{"compound": "Ga5Al3P8", "space_group": "Pm", "system": "neutral P vacancy (site 3 of 8), 32-atom cell", "method": "HSE06 hybrid DFT", "remark": "doubtful: a missing or small moment may come from starting with too little spin, or none", "computed energy gap between occupied and unoccupied states [eV]": 0.000, "total spin magnetic moment of the cell [μ_B]": 0.000, "maximum local spin moment [μ_B]": 0.000}
{"compound": "AgCuCdSiTe₄", "space_group": "I-4, tetragonal", "system": "Ga_Si defect, 1 of 5 replaced", "method": "vdW-DF3-opt2", "computed energy gap between occupied and unoccupied states [eV]": 0.000}
{"compound": "Cs₂GeCl₅Br", "space_group": "I4mm, tetragonal", "method": "r2SCAN0", "computed energy gap between occupied and unoccupied states [eV]": 3.996}
{"compound": "In₂NP", "space_group": "P3m1, trigonal", "method": "WC", "computed energy gap between occupied and unoccupied states [eV]": 0.000}